crystal & symmetry & system & theory & result & experimental value \\
\hline
monoclinic AsF₈Sc & P2₁/c & - & r2SCAN+rVV10 & mass density 3.07 g/cm^3; decomposition energy (negative if stable) -3 meV/atom; cohesive energy (E_coh) 4.50 eV atom⁻¹ & - \\
trigonal Cr₂H₅Mn₃ & P3̄m1 & - & r2SCAN & mass density 6.20 g/cm^3; decomposition energy (negative if stable) 30 meV/atom; cohesive energy (E_coh) 2.84 eV atom⁻¹; DOS at the Fermi level 0.38 per eV per atom & - \\
monoclinic Bi₂CrS₆Sb & P2₁/c & - & r2SCAN+rVV10 & mass density 5.68 g/cm^3; decomposition energy (negative if stable) 48 meV/atom; cohesive energy (E_coh) 3.54 eV atom⁻¹ & - \\
Be3P2 & Pn-3m & - & r2SCAN+rVV10 & mass density 2.27 g/cm^3; cohesive energy (E_coh) 3.89 eV atom⁻¹ & Be3P2 (cubic, Ia-3): density 2.24 g/cm³ (298 K) \\
orthorhombic AlAs₃Mn₃ & C222₁ & - & r2SCAN+rVV10 & mass density 4.72 g/cm^3; decomposition energy (negative if stable) 121 meV/atom; cohesive energy (E_coh) 3.68 eV atom⁻¹ & - \\
BaCr2SnS5 & P-1 & - & r2SCAN & mass density 3.88 g/cm^3; decomposition energy (negative if stable) 25 meV/atom; cohesive energy (E_coh) 4.25 eV atom⁻¹ & - \\
triclinic CoSiTe₄ & P1 & NM calculation & r2SCAN+rVV10 & mass density 6.25 g/cm^3; cohesive energy (E_coh) 3.41 eV atom⁻¹; DOS at the Fermi level 0.133 per eV per atom & - \\
RuSiO5 & C2/m & - & r2SCAN+rVV10 & mass density 3.64 g/cm^3; decomposition energy (negative if stable) 68 meV/atom; cohesive energy (E_coh) 5.46 eV atom⁻¹ & - \\